DFT results

wurtzite aluminum nitride (P63mc, no. 186), substitutional zirconium on the aluminum site complexed with substitutional zirconium on the aluminum site, charge +1, spin 1/2, about Cs symmetry, nucleus: Al with 4 N at 1.88 to 1.89 Å, 3.19 Å from the atom with the most spin, mean of 2 alike; DFT-HSE06; ²⁷Al CQ 2.52 MHz; EFG asymmetry parameter η 0.14; Voronoi spin population of the atom 0.003 electrons; net s-electron spin within the atom's projector augmented-wave sphere 0.001 electrons; integrated p spin density inside the atomic PAW sphere 0.001 electrons